Relaxed structures from a DFT study of the reaction Ti(CH3)2Cp2* → Ti(CH2)(CH3)Cp2* + H* on Si-terminated C54-TiSi2(111) precovered with 8.8 Cl per nm²

They can include metastable forms and reference structures, such as a clean host or a free molecule. Learned potentials proposed many of the starting structures, and made any amorphous part.

A slab (Cl16Si64Ti32), relaxed in rev-vdW-DF2 with the first 40 atoms held:
112
Lattice="13.9682 0 0 -5.9337 13.0041 0 0 0 27.5" pbc="T T F"
Si 10.981 0.555 6
Si 1.509 2.181 6
Si 6.006 3.806 6
Si 10.502 5.432 6
Si 1.03 7.057 6
Si 5.526 8.683 6
Si -3.946 10.308 6
Si 0.551 11.934 6
Si 8.08 1.548 6.934
Si -1.392 3.174 6.934
Si 3.104 4.799 6.934
Si 7.601 6.425 6.934
Si -1.871 8.05 6.934
Si 2.625 9.676 6.934
Si 7.122 11.301 6.934
Si -2.35 12.927 6.934
Ti 13.449 0.798 7.256
Ti 3.977 2.423 7.256
Ti 8.473 4.049 7.256
Ti -0.999 5.674 7.256
Ti 3.498 7.3 7.256
Ti 7.994 8.925 7.256
Ti -1.478 10.551 7.256
Ti 3.019 12.176 7.256
Ti 6.051 0.165 8.19
Ti 10.548 1.791 8.19
Ti 1.076 3.416 8.19
Ti 5.572 5.042 8.19
Ti 10.068 6.667 8.19
Ti 0.597 8.293 8.19
Ti 5.093 9.918 8.19
Ti -4.379 11.544 8.19
Si 1.948 1.04 8.512
Si 6.445 2.666 8.512
Si 10.941 4.291 8.512
Si 1.469 5.917 8.512
Si 5.965 7.542 8.512
Si -3.506 9.168 8.512
Si 0.99 10.793 8.512
Si 5.486 12.419 8.512
Si 3.496 3.717 9.448
Si 8.03 5.338 9.422
Si 3.093 8.564 9.428
Si 7.524 10.23 9.439
Si -1.933 11.841 9.432
Si 8.479 0.464 9.452
Si -0.945 2.099 9.466
Si -1.477 6.978 9.46
Si 4.332 1.327 9.738
Si 8.807 2.95 9.677
Si -0.652 4.601 9.728
Si 3.877 6.163 9.666
Si 8.343 7.838 9.726
Si -1.116 9.419 9.673
Si 3.35 11.082 9.669
Si 7.911 12.673 9.741
Si 11.089 0.668 10.539
Si 0.955 7.109 10.548
Si 1.438 2.277 10.603
Si 5.966 3.819 10.586
Si 10.459 5.572 10.586
Si 5.541 8.727 10.648
Si -4.059 10.404 10.556
Si 0.416 11.994 10.577
Ti 6.328 6.316 11.032
Ti 1.37 9.632 10.983
Ti 11.281 3.205 11.059
Ti -3.62 12.909 11.069
Ti 6.84 1.421 11.166
Ti 1.874 4.733 11.191
Ti -3.107 8.047 11.236
Ti 5.897 11.235 11.224
Ti 3.48 7.344 11.824
Ti -1.635 10.632 11.783
Ti 13.319 0.881 11.923
Ti 8.402 4.023 11.937
Si 3.734 9.802 11.947
Ti 3.862 2.456 12.019
Ti -1.093 5.783 12.01
Ti 7.915 8.986 12.01
Ti 2.765 12.102 12.023
Si 9.383 1.657 12.106
Si 4.341 5.034 12.094
Si 4.664 0.04 12.239
Si -0.308 3.359 12.198
Si 8.659 6.525 12.187
Si -0.596 8.431 12.188
Si 8.416 11.567 12.219
Si 1.231 7.096 12.919
Si 4.989 12.882 13.007
Si -3.804 10.178 13.116
Si 1.467 1.238 13.2
Si 6.141 4.009 13.17
Si 0.419 10.725 13.177
Cl 7.143 0.221 13.442
Si 10.421 4.774 13.356
Cl -2.689 6.943 13.515
Cl 2.295 3.523 13.566
Cl 6.248 9.971 13.589
Si 4.863 8.072 13.665
Cl 8.838 2.573 14.131
Cl 8.173 7.561 14.148
Cl 4.489 1.257 14.175
Cl -0.5 4.514 14.183
Cl 12.159 1.024 14.32
Cl 3.79 11.798 14.555
Cl 1.481 0.733 15.222
Cl -3.579 10.061 15.209
Cl 0.769 10.307 15.192
Cl 6.048 4.28 15.262
Cl 10.502 4.742 15.464
Cl 4.897 7.92 15.715
